Li2CrO2 (P-3m1) | MACE-MPA-0 (machine-learned potential) (remark: not the ground state) | volume 13.0 Å³/atom